Relaxed structures from a DFT study of these cases:
- a Zn vacancy near the interface of amorphous HfO2 on amorphous InGaZn4O7
- a Zn vacancy with added 2 H near the interface of amorphous HfO2 on amorphous InGaZn4O7

They can include metastable forms and reference structures, such as a clean host or a free molecule. Learned potentials proposed many of the starting structures, and made any amorphous part.

A periodic cell (Ga11Hf40In11O157Zn43, charge +1, net moment 1 μB), relaxed in r2SCAN:
262
Lattice="11 0 0 0 11 0 0 0 26.5684" pbc="T T T"
O 4.396 8.607 0.227
O 10.992 7.089 0.527
O 3.003 6.452 0.675
In 1.474 2.468 0.906
O 9.757 9.455 0.86
O 6.777 8.94 0.954
Zn 7.34 7.07 1.076
Zn 0.21 10.735 1.064
O 6.188 5.508 1.3
Zn 5.87 1.787 1.5
O 1.302 4.444 1.522
Zn 2.877 8.308 1.535
O 5.169 10.963 1.544
O 1.878 9.906 1.576
In 8.016 10.479 1.556
O 10.862 1.516 2.039
Zn 4.437 5.925 2.008
Zn 3.333 0.017 2.231
O 7.79 1.409 2.23
Zn 10.207 7.863 2.175
O 2.614 1.805 2.543
Zn 5.535 9.106 2.534
O 5.348 3.239 2.622
O 8.893 4.06 2.63
Zn 6.915 4.316 2.681
O 8.447 7.179 2.729
Ga 9.286 2.296 2.761
O 4.283 7.722 2.946
Zn 1.453 5.093 3.308
O 3.439 5.346 3.623
O 7.057 9.925 3.61
O 0.089 6.463 3.654
Zn 0.946 1.756 3.774
In 3.716 3.145 3.835
O 10.197 9.103 3.99
In 9.055 5.616 4.083
O 3.978 10.483 4.065
Zn 8.174 8.536 4.3
Zn 5.775 0.08 4.533
O 9.868 1.785 4.506
O 1.678 3.436 4.52
O 2.143 8.321 4.527
O 7.105 4.798 4.611
Ga 3.549 6.99 4.62
Ga 0.379 7.881 4.817
Zn 10.033 10.856 4.816
O 5.048 1.917 5.041
O 1.193 0.245 5.149
Ga 2.665 9.985 5.186
Zn 6.378 3.252 5.433
O 8.232 7.129 5.594
O 9.988 4.852 5.853
O 4.907 7.27 5.905
Zn 0.989 4.543 6.039
Zn 9.464 2.959 6.102
O 2.28 6.024 6.116
Zn 6.49 6.066 6.052
O 8.981 10.471 6.398
O 0.125 7.848 6.64
O 5.975 10.725 6.559
Ga 1.101 1.254 6.736
O 5.248 4.352 6.707
Zn 4.641 1.301 6.823
O 7.692 2.354 6.791
O 3.127 9.454 6.922
O 0.264 2.834 7.025
Zn 5.177 8.9 7.022
Ga 7.63 0.476 7.106
Zn 3.861 5.53 7.167
In 9.293 6.431 7.274
O 2.805 1.175 7.42
Zn 10.219 9.389 7.496
Zn 1.931 7.596 7.559
O 0.41 10.925 7.884
O 7.327 5.645 7.961
In 6.422 3.705 8.413
O 5.144 2.031 8.54
Ga 2.535 10.511 8.49
O 3.408 6.745 8.615
O 10.396 5.462 8.736
O 9.344 8.089 8.705
O 6.094 8.374 8.801
Zn 0.236 3.725 8.906
O 7.656 0.242 8.97
O 2.14 4.004 9.124
Zn 3.174 2.383 9.199
O 1.906 8.861 9.244
O 4.138 10.375 9.505
Zn 5.699 0.487 9.601
Ga 0.103 0.643 9.618
In 7.927 9.238 9.616
In 6.265 6.447 9.709
Zn 4.076 8.424 9.676
O 10.217 2.218 9.799
O 1.913 0.736 9.906
O 5.116 4.694 9.874
In 3.162 5.434 10.307
Ga 9.892 6.244 10.3
O 7.352 3.436 10.377
Zn 8.103 1.65 10.527
O 10.236 10.3 10.514
O 8.058 6.492 10.888
In 0.845 8.962 11.013
O 3.736 2.285 11.115
O 4.549 7.087 11.051
O 6.331 1.049 11.334
O 0.093 7.131 11.337
Zn 5.561 3.02 11.406
O 10.151 4.654 11.429
In 3.415 0.188 11.578
O 7.878 9.4 11.649
Zn 10.504 2.763 11.687
Zn 8.194 4.605 11.683
O 4.838 9.675 12.05
O 2.225 5.002 12.167
Zn 9.333 10.645 12.244
Zn 2.463 2.97 12.344
O 1.661 10.289 12.335
O 8.995 1.615 12.359
O 2.57 7.774 12.621
Zn 7.985 7.714 12.661
Ga 4.681 8.001 12.705
Zn 6.454 10.605 12.651
Zn 0.221 5.649 12.798
O 0.791 2.25 12.964
O 5.058 3.984 13.156
O 6.188 7.053 13.409
O 3.941 0.87 13.523
O 8.126 4.375 13.613
O 9.46 6.835 13.608
O 1.823 7.611 13.699
Zn 3.379 4.994 13.752
Ga 8.349 2.513 13.916
O 10.019 10.006 13.93
Zn 6.331 5.125 13.997
Zn 0.905 10.938 13.963
O 6.675 1.883 14.128
O 7.142 9.442 14.164
O 2.816 3.191 14.415
Zn 10.628 8.184 14.393
Hf 4.825 2.312 14.644
O 10.877 4.782 14.617
O 4.361 8.516 14.592
Hf 0.81 2.935 14.931
Zn 3.902 10.502 14.851
O 9.725 2.261 15.154
O 2.131 9.807 15.311
Hf 9.147 5.685 15.379
O 3.106 5.854 15.439
Hf 6.209 7.928 15.465
O 0.983 1.029 15.583
Hf 8.538 9.954 15.566
O 6.885 5.997 15.755
Hf 2.686 7.84 15.833
O 8.785 7.867 15.899
O 0.665 7.566 15.96
O 4.843 0.799 16.104
O 5.019 3.853 16.076
O 8.273 4.026 16.291
O 7.854 0.679 16.374
O 10.3 9.808 16.541
O 6.731 9.427 16.72
O 1.629 3.481 16.803
O 4.736 7.477 16.851
Hf 8.973 2.242 17.09
Hf 3.279 4.609 17.053
Hf 1.19 10.6 17.053
O 9.841 5.968 17.339
Hf 6.606 4.577 17.409
Hf 6.11 0.184 17.547
Hf 10.341 7.927 17.535
O 2.5 8.908 17.641
O 2.145 0.93 18.143
O 10.408 0.978 18.068
O 7.322 2.818 18.241
O 10.211 3.49 18.244
O 2.839 6.22 18.23
O 4.84 4.383 18.492
Hf 0.961 2.428 18.562
Hf 4.048 8.001 18.606
O 8.758 8.605 18.727
O 4.886 9.929 18.721
O 7.539 5.78 18.762
O 0.218 9.535 18.751
O 7.627 0.289 18.943
O 5.217 1.571 19.181
O 2.351 3.846 19.248
Hf 9.423 5.103 19.24
O 0.435 7.043 19.343
Hf 9.453 10.566 19.506
O 5.638 7.478 19.832
Hf 4.247 3.28 20.085
Hf 1.844 5.679 20.105
Hf 7.69 7.765 20.212
Hf 7.258 1.969 20.275
Hf 4.412 0.022 20.377
Hf 1.118 8.818 20.386
O 2.475 10.336 20.448
O 8.597 3.655 20.454
O 2.909 7.608 20.467
O 0.689 2.052 20.554
O 9.077 1.143 20.743
O 10.947 4.756 20.698
O 8.989 6.461 20.901
O 3.401 1.668 21.132
O 5.949 3.415 21.108
O 8.587 9.441 21.104
O 10.989 10.41 21.098
O 3.634 5.061 21.168
O 6.201 0.501 21.35
Hf 10.046 2.738 21.578
Hf 4.788 7.409 21.703
Hf 1.649 0.71 21.821
O 4.673 9.499 21.799
O 0.008 8.026 22.06
O 6.746 8.123 22.161
O 1.46 6.008 22.266
Hf 10.239 5.94 22.466
O 5.855 5.919 22.624
O 7.898 2.485 22.672
Hf 9.855 9.847 22.783
Hf 6.375 10.154 22.826
O 10.901 1.215 22.929
O 1.837 3.361 23.035
Hf 6.628 4.064 22.96
O 1.814 9.722 22.961
Hf 3.063 4.783 23.148
O 10.353 3.974 23.18
O 3.59 7.244 23.333
O 8.315 5.488 23.432
Hf 1.562 7.739 23.488
O 8.228 10.845 23.465
O 4.694 3.53 23.654
O 8.88 8.235 23.746
O 2.379 1.048 23.779
Hf 7.139 7.103 24.061
O 5.7 0.589 24.197
O 10.984 6.712 24.448
Hf 0.614 2.492 24.485
O 5.924 8.845 24.537
Hf 7.825 1.485 24.646
O 10.854 9.624 24.644
Hf 4.071 1.942 24.88
Zn 9.197 4.137 24.891
O 2.495 5.707 24.883
O 7.249 3.554 24.957
Hf 1.886 10.449 24.97
O 9.6 2.065 25.079
O 5.631 6.106 25.235
O 2.222 8.443 25.284
Hf 3.961 7.186 25.497
Hf 9.894 8.087 25.623
O 2.435 2.91 25.67
O 0.017 4.099 25.739
O 3.683 0.049 25.764
O 8.204 7.039 25.885
O 0.852 0.854 26.056
Hf 5.539 10.169 26.133
O 7.326 0.284 26.241
Zn 5.958 4.39 26.237
O 5.192 2.572 26.381
Hf 1.151 5.602 26.451

A periodic cell (Ga11Hf40In11O157Zn43), relaxed in r2SCAN:
262
Lattice="11 0 0 0 11 0 0 0 26.5684" pbc="T T T"
O 4.377 8.606 0.222
O 10.973 7.081 0.534
O 2.988 6.445 0.672
In 1.463 2.458 0.902
O 9.745 9.446 0.865
O 6.762 8.925 0.953
Zn 7.332 7.058 1.08
Zn 0.203 10.723 1.067
O 6.183 5.495 1.308
Zn 5.869 1.772 1.484
O 1.293 4.436 1.512
O 5.165 10.95 1.54
Zn 2.873 8.297 1.557
O 1.865 9.892 1.598
In 8.001 10.463 1.56
O 10.853 1.508 2.04
Zn 4.432 5.928 2.01
Zn 3.332 0.002 2.228
O 7.784 1.395 2.234
Zn 10.198 7.851 2.188
O 2.61 1.788 2.531
Zn 5.528 9.084 2.547
O 5.338 3.222 2.6
O 8.873 4.043 2.669
Zn 6.893 4.307 2.709
O 8.436 7.166 2.735
Ga 9.278 2.279 2.776
O 4.267 7.708 2.942
Zn 1.462 5.095 3.29
O 3.447 5.326 3.623
O 7.062 9.908 3.61
O 0.084 6.441 3.668
Zn 0.946 1.727 3.769
In 3.716 3.128 3.823
O 10.201 9.08 4
In 9.03 5.61 4.11
O 3.988 10.479 4.063
Zn 8.159 8.512 4.318
Zn 5.788 0.077 4.532
O 9.869 1.755 4.513
O 1.673 3.419 4.488
O 2.159 8.28 4.542
O 7.068 4.803 4.637
Ga 3.575 6.94 4.679
Ga 0.387 7.862 4.828
Zn 10.048 10.826 4.837
O 5.057 1.918 5.037
O 1.204 0.217 5.145
Ga 2.682 9.95 5.18
Zn 6.356 3.265 5.483
O 8.258 7.111 5.609
O 5.001 7.37 5.802
O 9.989 4.83 5.862
Zn 0.976 4.537 5.979
Zn 9.482 2.934 6.109
O 2.325 5.968 6.122
Zn 6.42 6.056 6.106
O 9.034 10.471 6.449
O 6.023 10.736 6.555
Ga 1.131 1.228 6.735
O 0.174 7.828 6.656
Zn 4.68 1.284 6.824
O 7.712 2.355 6.805
O 5.218 4.361 6.765
O 3.147 9.429 6.916
O 0.299 2.816 6.996
Zn 5.229 8.898 7.002
Ga 7.671 0.479 7.13
In 9.32 6.413 7.289
O 2.844 1.162 7.389
Zn 3.578 5.12 7.409
Zn 10.291 9.371 7.54
Zn 2.008 7.576 7.551
O 0.474 10.91 7.909
O 7.355 5.627 7.96
In 6.462 3.699 8.433
O 5.186 2.024 8.539
Ga 2.579 10.493 8.48
O 3.447 6.71 8.614
O 9.379 8.065 8.706
Zn 0.366 3.744 8.844
O 10.459 5.46 8.756
O 6.16 8.374 8.761
O 2.347 4.091 8.869
O 7.701 0.253 9
Zn 3.223 2.372 9.188
O 1.972 8.854 9.273
O 4.205 10.359 9.456
Zn 5.735 0.478 9.6
Zn 4.111 8.416 9.632
In 7.974 9.226 9.608
Ga 0.192 0.625 9.667
In 6.298 6.456 9.697
O 10.43 2.266 9.806
O 2.014 0.746 9.881
O 5.165 4.681 9.917
Ga 9.927 6.258 10.316
O 7.413 3.432 10.379
In 3.232 5.479 10.364
O 10.344 10.263 10.53
Zn 8.072 1.628 10.588
O 8.078 6.51 10.885
O 4.626 7.113 11.005
O 3.74 2.326 11.102
In 1.035 8.916 11.13
O 6.294 1.065 11.353
Zn 5.564 3.065 11.402
O 0.062 7.18 11.38
O 10.192 4.696 11.475
In 3.459 0.215 11.568
O 7.902 9.439 11.629
Zn 10.542 2.804 11.693
Zn 8.234 4.635 11.684
O 2.229 4.907 12.109
O 4.83 9.695 12.058
Zn 9.41 10.632 12.217
O 9.024 1.621 12.343
O 1.664 10.423 12.343
Zn 2.494 2.898 12.416
O 2.599 7.685 12.502
Zn 6.467 10.58 12.632
Zn 7.925 7.763 12.686
Ga 4.535 8.017 12.694
Zn 0.346 5.713 12.811
O 0.785 2.253 13.017
O 5.038 4.008 13.15
O 6.091 7.075 13.403
O 3.916 0.944 13.519
O 8.115 4.396 13.606
O 9.395 6.906 13.646
Zn 3.338 5.046 13.725
O 1.724 7.516 13.688
Ga 8.355 2.536 13.895
O 10.032 10.019 13.934
Zn 0.889 0.036 13.975
Zn 6.319 5.161 13.968
O 6.683 1.912 14.127
O 7.158 9.41 14.133
Zn 10.769 8.191 14.216
O 2.809 3.245 14.458
Hf 4.838 2.354 14.643
O 10.875 4.825 14.617
O 4.323 8.584 14.597
Zn 3.866 10.556 14.838
Hf 0.796 2.991 14.96
O 9.713 2.297 15.144
O 2.09 9.877 15.301
Hf 9.141 5.737 15.369
O 3.112 5.876 15.433
Hf 6.165 7.935 15.441
Hf 8.549 9.93 15.546
O 0.948 1.092 15.642
O 6.88 6.014 15.734
Hf 2.613 7.866 15.727
O 0.61 7.582 15.934
O 8.742 7.887 15.973
O 4.834 0.838 16.096
O 5.034 3.885 16.07
O 8.273 4.054 16.3
O 7.866 0.667 16.367
O 10.283 9.841 16.556
O 6.681 9.447 16.682
O 1.627 3.521 16.836
O 4.72 7.452 16.834
Hf 3.285 4.637 17.031
Hf 8.959 2.252 17.075
Hf 1.172 10.615 17.055
O 9.839 5.982 17.344
Hf 6.604 4.595 17.394
Hf 6.101 0.186 17.523
Hf 10.315 7.947 17.513
O 2.469 8.89 17.587
O 10.374 0.99 18.1
O 2.128 0.933 18.168
O 7.301 2.812 18.22
O 10.201 3.501 18.235
O 2.83 6.199 18.262
O 4.83 4.377 18.487
Hf 0.946 2.436 18.569
Hf 4.012 7.999 18.561
O 8.742 8.621 18.75
O 4.852 9.937 18.699
O 7.53 5.796 18.765
O 0.206 9.534 18.753
O 7.596 0.283 18.943
O 5.197 1.579 19.185
Hf 9.421 5.118 19.229
O 2.326 3.831 19.303
O 0.411 7.035 19.359
Hf 9.431 10.571 19.501
O 5.609 7.487 19.817
Hf 4.231 3.278 20.076
Hf 1.831 5.68 20.11
Hf 7.662 7.762 20.206
Hf 7.233 1.971 20.253
Hf 4.391 0.016 20.365
O 8.577 3.652 20.436
Hf 1.091 8.809 20.388
O 2.45 10.332 20.448
O 2.883 7.617 20.464
O 0.654 2.047 20.561
O 10.919 4.754 20.709
O 9.041 1.137 20.751
O 8.967 6.463 20.902
O 3.381 1.662 21.131
O 5.933 3.412 21.109
O 8.536 9.453 21.126
O 10.959 10.403 21.099
O 3.634 5.086 21.173
O 6.179 0.504 21.346
Hf 10.008 2.735 21.579
Hf 4.759 7.398 21.684
Hf 1.627 0.708 21.811
O 4.663 9.494 21.787
O 10.979 8.02 22.068
O 6.719 8.103 22.156
O 1.443 6.007 22.269
Hf 10.221 5.934 22.455
O 5.827 5.912 22.633
O 7.895 2.493 22.681
Hf 9.83 9.846 22.783
Hf 6.378 10.143 22.801
O 10.883 1.208 22.934
O 1.829 3.366 23.036
Hf 6.611 4.061 22.957
O 1.791 9.715 22.959
Hf 3.058 4.787 23.146
O 10.339 3.967 23.183
O 3.572 7.248 23.333
O 8.299 5.487 23.424
Hf 1.54 7.735 23.489
O 8.215 10.852 23.476
O 4.681 3.523 23.653
O 2.361 1.044 23.772
O 8.849 8.241 23.757
Hf 7.115 7.097 24.06
O 5.688 0.581 24.19
Hf 0.599 2.492 24.477
O 10.965 6.708 24.454
O 5.917 8.843 24.531
O 10.835 9.617 24.645
Hf 7.806 1.485 24.651
Hf 4.057 1.931 24.869
Zn 9.18 4.136 24.887
O 2.478 5.705 24.88
O 7.234 3.559 24.96
Hf 1.866 10.445 24.962
O 9.582 2.064 25.084
O 5.61 6.104 25.243
O 2.2 8.44 25.285
Hf 3.94 7.185 25.497
Hf 9.874 8.079 25.625
O 2.421 2.9 25.665
O 0.003 4.096 25.738
O 3.667 0.04 25.756
O 8.19 7.021 25.885
O 0.837 0.844 26.057
Hf 5.525 10.161 26.125
O 7.309 0.282 26.247
Zn 5.943 4.383 26.244
O 5.18 2.56 26.369
Hf 1.135 5.6 26.447

A periodic cell (Ga11H2Hf40In11O157Zn43, charge +3, net moment 1 μB), relaxed in r2SCAN:
264
Lattice="11 0 0 0 11 0 0 0 26.5684" pbc="T T T"
O 4.398 8.591 0.214
O 10.996 7.067 0.509
O 3.01 6.436 0.661
In 1.483 2.446 0.907
O 9.774 9.431 0.862
O 6.774 8.928 0.975
Zn 7.335 7.06 1.069
Zn 0.226 10.714 1.073
O 6.197 5.484 1.306
Zn 5.898 1.773 1.496
O 1.314 4.426 1.505
Zn 2.884 8.293 1.522
In 8.034 10.46 1.545
O 5.182 10.953 1.544
O 1.883 9.885 1.612
Zn 4.447 5.936 1.996
O 10.88 1.494 2.052
O 7.813 1.387 2.219
Zn 10.214 7.836 2.158
Zn 3.35 10.997 2.227
O 2.629 1.781 2.538
O 8.911 4.038 2.649
Zn 5.544 9.108 2.564
O 5.412 3.177 2.695
Zn 6.935 4.31 2.691
O 8.456 7.162 2.726
Ga 9.302 2.273 2.761
O 4.284 7.718 2.93
Zn 1.479 5.108 3.267
O 3.46 5.338 3.627
O 7.08 9.929 3.632
O 0.103 6.462 3.654
Zn 0.962 1.722 3.778
In 3.717 3.131 3.807
O 10.2 9.11 4.017
In 9.064 5.602 4.079
O 4.021 10.456 4.066
Zn 8.166 8.501 4.281
Zn 5.802 0.092 4.542
O 9.875 1.748 4.517
O 1.684 3.43 4.478
O 7.119 4.778 4.637
Ga 3.611 6.977 4.627
O 2.173 8.287 4.575
Ga 0.391 7.888 4.809
Zn 10.006 10.838 4.846
O 5.003 1.899 5.096
O 1.27 0.255 5.198
Ga 2.704 9.959 5.179
Zn 6.331 3.249 5.422
O 8.257 7.114 5.599
O 10.015 4.832 5.848
O 5.005 7.349 5.811
Zn 1 4.546 5.951
Zn 9.499 2.938 6.082
Zn 6.47 6.058 6.056
O 2.325 5.984 6.158
O 9.058 10.497 6.52
O 0.149 7.826 6.641
O 6.024 10.731 6.598
Ga 1.164 1.244 6.774
Zn 4.622 1.218 6.847
O 7.731 2.363 6.819
O 5.297 4.372 6.767
O 3.168 9.477 6.934
O 0.323 2.827 6.989
Zn 5.228 8.884 6.982
Ga 7.667 0.496 7.151
In 9.366 6.417 7.231
Zn 3.686 5.198 7.324
Zn 2.03 7.506 7.525
Zn 10.297 9.349 7.528
O 2.811 1.186 7.64
O 7.418 5.632 7.983
O 0.494 10.907 7.95
In 6.572 3.679 8.379
O 5.252 2.027 8.514
Ga 2.518 10.404 8.523
O 3.612 6.731 8.605
O 10.549 5.546 8.733
Zn 0.44 3.831 8.769
O 2.396 4.176 8.822
O 9.412 8.025 8.791
O 6.15 8.379 8.787
O 7.668 0.257 9.041
Zn 3.401 2.552 9.07
O 1.913 8.682 9.215
Zn 5.704 0.422 9.518
O 4.147 10.339 9.501
Ga 0.104 0.674 9.638
In 6.265 6.423 9.642
In 7.958 9.217 9.604
Zn 4.163 8.4 9.665
O 10.604 2.375 9.779
O 5.164 4.618 9.921
O 1.802 0.192 10.219
Ga 9.84 6.362 10.197
In 3.246 5.482 10.322
O 7.433 3.424 10.367
O 10.172 10.354 10.528
Zn 7.879 1.589 10.652
O 8.036 6.534 10.874
In 0.918 9.165 10.944
O 3.572 2.318 11.008
O 4.604 7.056 11.071
O 6.081 1.058 11.348
Zn 5.469 3.096 11.35
O 10.185 4.806 11.419
O 10.857 7.422 11.39
In 3.529 0.236 11.553
Zn 10.424 2.87 11.632
O 7.767 9.439 11.627
Zn 8.207 4.665 11.651
O 2.196 4.981 12.114
O 4.77 9.631 12.051
Zn 9.189 10.657 12.208
O 8.95 1.666 12.314
Zn 2.37 2.924 12.339
H 10.301 7.375 12.266
O 2.56 7.714 12.559
Zn 7.902 7.777 12.686
Ga 4.666 7.964 12.729
O 1.606 10.242 12.657
Zn 6.347 10.615 12.694
Zn 0.326 5.496 12.852
O 0.663 2.238 12.971
O 5.027 3.997 13.125
O 6.187 7.048 13.433
O 3.965 0.862 13.504
O 9.566 7.009 13.5
H 1.906 9.755 13.459
O 8.139 4.438 13.585
O 1.802 7.503 13.628
Zn 3.373 4.979 13.741
Zn 0.419 0.396 13.855
Ga 8.346 2.576 13.92
O 9.881 10.143 13.918
Zn 6.314 5.114 13.999
O 6.673 1.935 14.105
O 7.086 9.468 14.163
O 2.764 3.172 14.329
Hf 4.826 2.326 14.639
O 10.857 4.813 14.628
Zn 10.569 8.358 14.554
O 4.334 8.494 14.591
Zn 3.849 10.531 14.899
Hf 0.818 3.001 15.005
O 9.733 2.258 15.121
O 2.103 9.749 15.245
Hf 9.114 5.738 15.378
O 3.081 5.826 15.422
Hf 6.18 7.923 15.49
O 0.992 1.067 15.576
Hf 8.446 9.989 15.596
O 6.874 5.99 15.75
Hf 2.67 7.811 15.841
O 8.726 7.858 15.818
O 5 3.862 16.047
O 0.65 7.543 15.965
O 4.823 0.818 16.085
O 8.286 4.043 16.256
O 7.81 0.722 16.363
O 10.283 9.765 16.463
O 6.696 9.447 16.722
O 1.655 3.493 16.798
O 4.722 7.452 16.856
Hf 1.175 10.59 17.001
Hf 8.969 2.259 17.088
Hf 3.289 4.634 17.094
O 9.807 5.977 17.312
Hf 6.61 4.582 17.412
Hf 6.075 0.228 17.577
Hf 10.345 7.915 17.568
O 2.503 8.927 17.609
O 10.393 0.973 18.024
O 2.128 0.918 18.093
O 7.329 2.83 18.228
O 10.233 3.501 18.201
O 2.819 6.249 18.213
O 4.851 4.387 18.486
Hf 0.958 2.408 18.569
Hf 4.038 8.019 18.613
O 7.537 5.778 18.748
O 8.742 8.603 18.683
O 0.211 9.551 18.719
O 4.872 9.944 18.712
O 7.622 0.295 18.929
O 5.216 1.572 19.166
O 2.356 3.857 19.217
Hf 9.421 5.091 19.245
O 0.419 7.053 19.309
Hf 9.447 10.568 19.505
O 5.632 7.485 19.815
Hf 4.245 3.287 20.094
Hf 1.827 5.678 20.111
Hf 7.688 7.765 20.202
Hf 7.259 1.966 20.292
Hf 4.407 0.024 20.384
O 8.61 3.646 20.427
Hf 1.115 8.835 20.371
O 2.471 10.346 20.432
O 0.688 2.047 20.538
O 2.898 7.612 20.452
O 9.081 1.142 20.73
O 10.952 4.759 20.676
O 8.983 6.455 20.889
O 3.401 1.677 21.12
O 5.951 3.42 21.099
O 8.609 9.421 21.068
O 10.989 10.415 21.087
O 3.624 5.056 21.155
O 6.196 0.501 21.347
Hf 10.05 2.738 21.585
Hf 4.791 7.402 21.697
Hf 1.649 0.711 21.83
O 4.662 9.498 21.79
O 0.023 8.023 22.033
O 6.745 8.13 22.145
O 1.458 5.998 22.254
Hf 10.221 5.955 22.483
O 7.897 2.482 22.642
O 5.861 5.916 22.608
Hf 9.858 9.827 22.774
Hf 6.348 10.154 22.837
O 10.901 1.219 22.916
O 1.81 9.726 22.948
O 1.82 3.34 23.011
Hf 6.62 4.058 22.967
Hf 3.046 4.762 23.141
O 10.347 3.986 23.167
O 3.594 7.241 23.32
O 8.304 5.474 23.438
O 8.219 10.819 23.441
Hf 1.572 7.737 23.471
O 4.684 3.521 23.649
O 8.906 8.192 23.707
O 2.385 1.043 23.779
Hf 7.141 7.102 24.051
O 5.698 0.594 24.199
O 10.994 6.706 24.429
Hf 0.613 2.484 24.488
O 5.927 8.84 24.531
Hf 7.829 1.461 24.636
O 10.849 9.62 24.631
Hf 4.074 1.939 24.896
O 7.243 3.523 24.949
Zn 9.19 4.119 24.885
O 2.497 5.697 24.866
Hf 1.89 10.443 24.966
O 9.603 2.05 25.06
O 5.64 6.093 25.226
O 2.224 8.435 25.27
Hf 3.965 7.172 25.485
Hf 9.906 8.075 25.613
O 2.428 2.911 25.664
O 0.009 4.09 25.726
O 3.684 0.043 25.769
O 8.2 7.06 25.876
O 0.856 0.84 26.058
Hf 5.538 10.155 26.146
O 7.337 0.263 26.229
Zn 5.963 4.381 26.233
O 5.181 2.575 26.405
Hf 1.158 5.581 26.435
